the reaction Cu(hfac)(cod)* + O* → Cu(cod)* + CF3C(O)2CHC(CF3)O* on Cu(111) (cod: 1,5-cyclooctadiene, hfac: hexafluoroacetylacetonate) was studied in rev-vdW-DF2 (remark: this method puts whole depositions too far uphill), where its reaction energy with each species adsorbed separately equals -0.22 eV.
Within RPBE//r2SCAN+rVV10, the reaction In-O-H* + InMe3 → In-O-InMe2* + CH4 (next cycle's ligand exchange; following O-H* + InMe3 → O-InMe2* + CH4 and then O-InMe2* + H2O → O-InMe(OH)* + CH4 and then O-InMe(OH)* + H2O → O-In(OH)2* + CH4; the grafted In is bonded to one O and one OH of the surface) on α-cristobalite SiO2(101) with a single-silanol density of 4.9 nm⁻² (1.63 nm² supercell) (remark: not checked against measurements; other bonds change too; the reference surface relaxed to a lower form; the starting fragment isn't quite the equation's) is found to have a net energy change from isolated reactants to isolated products of -1.17 eV, an E(adsorbed products before desorption) − E(separated reactants) of -1.04 eV and a desorption energy of the gas-phase product of -0.13 eV.
the reaction AlH2(N(CH3)2)* → AlH(N(CH3)2)* + H* on Al-terminated Ni2Al3(10-11) was studied in optB88-vdW//rev-vdW-DF2 (remark: this method puts whole depositions too far uphill), where its reaction energy with each species adsorbed separately equals 0.13 eV.
Within r2SCAN+rVV10, the reaction Sn-O + H2O → Sn-OH + H-O of one molecule with one Sn-O bond in ZnSnO3 glass (minimum from a search over such bonds) (remark: this method missed its lab check on reaction energies; a learned potential made the glass; the search is unsure in glasses with a metal; the attacked bond doesn't fully break) is found to have a reaction energy ΔE referenced to the isolated molecule and the bare glass, negative if favorable of -0.42 eV.
The reaction W-O + NH3 → W-NH2 + H-O of one molecule with one W-O bond in WO3 glass (one bond chosen as representative, 1.93 Å long, coordination 6 O at the attacked W and 2 W at the leaving O, angle at that O 109°) was studied in r2SCAN on r2SCAN+rVV10 geometries (remark: the same calculation in r2SCAN+rVV10 missed its lab check on reaction energies; a learned potential made the glass; its cells are open ones, with large voids; the search is unsure in glasses with a metal; the attacked bond doesn't fully break), where its reaction energy ΔE referenced to the isolated molecule and the bare glass, negative if favorable equals 0.28 eV.
the cleavage of Al(C2H5)Cl2* into Al(C2H5)Cl* and Cl* on the Al/Cu-terminated (101) surface of θ-phase CuAl2 was studied in r2SCAN+rVV10//rev-vdW-DF2 (remark: this method puts whole depositions too far uphill), where its reaction energy with each species adsorbed separately equals 0.02 eV.
the decomposition of surface-bound CO2 to surface-bound CO and oxygen adatom on Rh(100) was studied in rev-vdW-DF2 (remark: not checked against measurements), where its reaction energy with each species adsorbed separately equals -0.68 eV.
Within HSE06-D3(BJ)//r2SCAN+rVV10 with a ωB97M-V cluster correction, the etch step (*Ge)SiF3 → *GeF + SiF2(g) (SiF2 leaving) on Ge(111), with one H on each top Ge atom (1.25 nm² cell) (remark: r2SCAN+rVV10 missed its lab check on desorption) is found to have a ΔE_r (final state: separated products) of 2.83 eV and a desorption energy of the gas-phase product of 0.39 eV.
The etch step (*Si)GeCl3 → *SiCl + GeCl2(g) (GeCl2 leaving; once the site has reacted with 2 HCl) on Si0.5Ge0.5(100)-2×1 with one Cl saturating the dangling bond of each dimer atom (reactant geometry at the Ge center: r(Ge-Cl) = 2.15, 2.15, 2.15 Å, r(Ge-Si) = 2.43 Å, the 2.15 and 2.43 Å bonds both dissociate, in-plane cell area 1.22 nm²) was studied in rev-vdW-DF2//r2SCAN+rVV10 (remark: r2SCAN+rVV10 missed its lab check on desorption; includes the strain of a crowded layer; may include the relief of strain in an etched pit; one random arrangement of the alloy), where its ΔE_r (final state: separated products) equals 0.02 eV and its desorption energy of the gas-phase product equals 0.35 eV.
The ligand transfer F* + SiHCl(CH3)2 → Cl* + SiHF(CH3)2, which hands Cl to a top Al atom (originally bonded to 5 F) on (11-20) face of alpha-AlF3 (1.39 nm² surface cell) was studied in ωB97M-V//r2SCAN+rVV10 (remark: not checked against measurements; the ligand ends on another atom), where its reaction energy from the most stable bound state found to the separated products equals 1.42 eV.
Within PBE0-D3(BJ) on r2SCAN+rVV10 geometries, the reaction Si-O + H2 → Si-H + H-O of one molecule with one Si-O bond in ZrSiO4 glass (one reaction site chosen for a low transition state: 1.61 Å bond, attacked Si 4-fold coordinated by O, leaving O linked to 1 Si and 1 Zr at 126° from the bond) (remark: the same calculation in r2SCAN+rVV10 missed its lab check on reaction energies; a learned potential made the glass; the search is unsure in glasses with a metal; the attacked bond doesn't fully break) is found to have a reaction energy ΔE referenced to the isolated molecule and the bare glass, negative if favorable of 0.89 eV.
Within r2SCAN+rVV10, the reaction O-H* + SiH(NMe2)3 → O-SiH(NMe2)2* + HNMe2 (first ligand exchange) on hydroxylated wurtzite ZnO(10-10) with 3.0 terminal OH, 3.0 bridging OH and 3.0 H2O per nm² (1.34 nm² surface cell) (remark: not checked against measurements; the by-product is still bonded) is found to have an energy of reaction from isolated reactants to adsorbed products, before any product desorbs of -0.58 eV and a desorption energy of the gaseous product of 0.21 eV.
Within HSE06-D3(BJ)//r2SCAN+rVV10, the reaction O-GaEt2* + H2O → O-GaEt(OH)* + C2H6 (co-reactant's ligand exchange; following O-H* + GaEt3 → O-GaEt2* + C2H6; the grafted Ga is bonded to one O and one OH of the surface) on hydroxylated α-Al2O3(0001) surface bearing 15.3 bridging OH per nm² (1.37 nm² supercell) (remark: not checked against measurements) is found to have a net energy change from isolated reactants to isolated products of -1.06 eV, an E(adsorbed products before desorption) − E(separated reactants) of -1.33 eV and a desorption energy of the gas-phase product of 0.27 eV.
the decomposition of surface-bound CC(O)CO to surface-bound CC(C)O and oxygen adatom on Ir(100) was studied in rev-vdW-DF2 (remark: not checked against measurements), where its reaction energy with each species adsorbed separately equals 0.37 eV.
Within RPBE//rev-vdW-DF2, the reaction N2H4* + I* → NH2NH* + HI* on Mo(110) precovered with 5.3 I per nm² (surface cell area 1.12 nm²) (remark: not checked against measurements; the layer rearranges into a higher form than its reference, and a lower one may exist) is found to have a reaction energy with each species adsorbed separately of 0.76 eV.
Within RPBE//rev-vdW-DF2, the reaction NiCp2* + H* → Ni(Cp)* + CpH* on Ni/Si-terminated NiSi(010) (axes b < a < c) (remark: this method puts whole depositions too far uphill; may include a sideways shift of the top layer, which this method favours) is found to have a reaction energy with each species adsorbed separately of -1.70 eV.
the reaction Hf(NH3)Cp2Cl* → HfCp2Cl* + NH3* on Hf/N-terminated HfN(100) was studied in r2SCAN+rVV10//rev-vdW-DF2 (remark: this method puts whole depositions too far uphill), where its reaction energy with each species adsorbed separately equals -1.65 eV.
Within r2SCAN+rVV10, the reaction O-GaEt2* + OH → O-GaEt(OH)* + Et (ligand's substitution by a radical; following O-H* + GaEt3 → O-GaEt2* + C2H6; the grafted Ga is bonded to one O and one OH of the surface) on (010)-oriented β-Ga2O3 with a hydroxylated surface, 5.8 terminal and 5.8 bridge-bonded OH per nm² (1.37 nm² surface cell) (remark: not checked against measurements) is found to have an E(separated products) − E(separated reactants) of -1.97 eV, an energy of the separated products relative to the separated reactants, at the best site found of -2.57 eV, an energy of reaction from isolated reactants to adsorbed products, before any product desorbs of -2.35 eV and a desorption energy of the gaseous product of 0.38 eV.
Within r2SCAN+rVV10//rev-vdW-DF2, the reaction Ti(CH3)Cp2* → Ti(CH3)(Cp)* + (Cp)* on Si-terminated C49-TiSi2(021) (axes a < c < b) (remark: this method puts whole depositions too far uphill) is found to have a reaction energy with each species adsorbed separately of -0.56 eV.
The ligand transfer O* + MoF6 → O-MoF5* + F*, which hands F to a top Y atom (originally bonded to 5 O) on bare bixbyite Y2O3(111) (1.94 nm² cell) was studied in HSE06-D3(BJ)//r2SCAN+rVV10 (remark: not checked against measurements; its electronic state is in doubt), where its reaction energy with the separated reactants as the zero of energy equals -3.30 eV.
The reaction Si-CH3 + CH3OH → Si-OCH3 + CH4 of one molecule with one Si-CH3 bond in p-OSG (SiCOH) with 2 CH3 per 3 Si (cell composition Si27C18O45H54) (for one representative 1.83 Å Si–C bond, attacked Si coordinated by 3 O and 1 C, leaving C by 3 H and 1 Si, at 110°, 110° and 112° to the breaking bond) was studied in r2SCAN+rVV10 (remark: this method missed its lab check on reaction energies; the glass is a bond-switching model), where its reaction energy (relative to the gas-phase molecule and pristine glass, by-product in the gas phase, negative if exothermic) equals -1.22 eV.
The reaction Si-C + HBr → Si-Br + H-C of one molecule with one Si-C bond in hydrogen-free a-SiOC containing 9 at.% carbon (Si42C10O64 cell) (single typical site, bond length 1.89 Å, target Si coordination: 2 O and 2 C, leaving C coordination: 4 Si, angles to the bond at C: 82°, 112°, 120°) was studied in r2SCAN+rVV10 (remark: this method missed its lab check on reaction energies; the glass is a bond-switching model), where its reaction energy ΔE referenced to the isolated molecule and the bare glass, negative if favorable equals 1.30 eV.
The reaction Si-Si + H2S → Si-SH + H-Si of one molecule with one Si-Si bond in Si40C44H60 model of a-SiC:H at 42 at% H (at a 2.47 Å bond chosen as representative, where the Si under attack is bound to 3 C and 1 Si and the departing Si to 3 C and 1 Si, the latter's back bonds at 101°, 110° and 119° to the bond) was studied in r2SCAN on r2SCAN+rVV10 geometries (remark: the same calculation in r2SCAN+rVV10 missed its lab check on reaction energies; the glass is a bond-switching model), where its reaction energy ΔE referenced to the isolated molecule and the bare glass, negative if favorable equals 0.78 eV.
Within r2SCAN on r2SCAN+rVV10 geometries, the reaction Al-N + CH3OH → Al-OCH3 + H-N of one molecule with one Al-N bond in AlN glass (attack on Al bonded to 4 N, cleaving one typical 1.87 Å bond to N that links 3 Al, at 110° and 114° to that bond) (remark: the same calculation in r2SCAN+rVV10 missed its lab check on reaction energies; a learned potential made the glass; other bonds change too; the search is unsure in glasses with a metal; the molecule splits at another bond first; the attacked bond doesn't fully break) is found to have a reaction energy ΔE referenced to the isolated molecule and the bare glass, negative if favorable of 4.55 eV.
Within r2SCAN+rVV10//rev-vdW-DF2, the reaction dmap* + CH3CH2OH* → Hdmap* + CH3CH2O* on Ni(111) (Hdmap: 1-dimethylamino-2-propanol, dmap: 1-dimethylamino-2-propoxide) (remark: not checked against measurements) is found to have a reaction energy with each species adsorbed separately of 0.37 eV.
the reaction W(CH3)2(CH)* → W(CH3)(CH)* + CH3* on W(110) was studied in RPBE//rev-vdW-DF2 (remark: this method puts whole depositions too far uphill), where its reaction energy with each species adsorbed separately equals -0.08 eV.
Within r2SCAN+rVV10//rev-vdW-DF2, SiBr2CH3* → SiBrCH3* + Br* on the Mo/Si-terminated (110) surface of tetragonal MoSi2 (remark: not checked against measurements) is found to have a reaction energy with each species adsorbed separately of 0.10 eV.
Within rev-vdW-DF2 on r2SCAN+rVV10 geometries, the reaction Ge-Ge + NH3 → Ge-NH2 + H-Ge of one molecule with one Ge-Ge bond in GeSe glass (minimum from a search over such bonds) (remark: the same calculation in r2SCAN+rVV10 missed its lab check on reaction energies; a learned potential made the glass) is found to have a reaction energy ΔE referenced to the isolated molecule and the bare glass, negative if favorable of 0.59 eV.
The reaction O-H* + AlCl3 → O-AlCl2* + HCl (first ligand exchange) on monoclinic ZrO2(-111) hydroxylated to 2.3 terminal OH/nm² and 2.3 bridging OH/nm², with 2.3 H2O/nm² (1.33 nm² supercell) was studied in HSE06-D3(BJ)//r2SCAN+rVV10 (remark: not checked against measurements), where its E(separated products) − E(separated reactants) at the best site found equals -2.31 eV.
Within rev-vdW-DF2 on r2SCAN+rVV10 geometries, the reaction Si-O + HCl → Si-Cl + H-O of one molecule with one Si-O bond in Si4O5N2 glass (minimum from a search over such bonds) (remark: the same calculation in r2SCAN+rVV10 missed its lab check on reaction energies; a learned potential made the glass) is found to have a reaction energy ΔE referenced to the isolated molecule and the bare glass, negative if favorable of -0.48 eV.
The etch step *AlH2 + *H → AlH3(g) (the Al is an adatom, and takes H from the terrace) on H-covered Al(111) (8.2 H atoms per nm² on the terrace) (1.10 nm² surface cell) was studied in rev-vdW-DF2//r2SCAN+rVV10 (remark: not checked against measurements; includes a rearrangement of the surface), where its E_rxn to the adsorbed product state equals -0.36 eV and its product desorption energy equals 0.86 eV.
The etch step *RuI + *I → RuI2(g) (the Ru is an adatom, and takes I from the terrace) on I-covered Ru(0001) (4.0 I atoms per nm² on the terrace) (1.01 nm² surface cell) was studied in r2SCAN+rVV10 (remark: not checked against measurements), where its E_rxn to the adsorbed product state equals 0.19 eV and its ΔE_r to the lowest-energy adsorbed product found equals -0.33 eV.